First-principles data

AlCo2Cu, (001) thin film, around 8 Å in thickness, indices relative to the ordered structure's axes, outermost Al exchanged for In; DFT-PBEsol; density of states within about 0.2 eV of the Fermi level: 0.982 states/eV per atom; spin polarisation near the Fermi level: -55.16 %; largest spin moment on one atom: 1.477 μB
Si2TaTi(11-20) (space group P-6m2), 8.7 Å slab; MS2; density of states within about 0.2 eV of the Fermi level: 0.624 states/eV per atom
AlCu(010) (space group P21/m), 8.1 Å slab; PBE+D4 (remark: doubtful); density of states within about 0.2 eV of the Fermi level: 0.359 states/eV per atom
CSi3 (space group R3m); DFT-PBE; density of states within about 0.2 eV of the Fermi level: 0.187 states/eV per atom; mean Fermi velocity: 6.434 10⁵ m/s